Within r²SCAN+rVV10, the (102) face of BaSnO₂S in P4/mmm, #123 is found to have a work function of 5.14 eV.

Within r²SCAN, the (10-12) surface of MgAlB4 in P6/mmm is found to have a work function of 3.92 eV.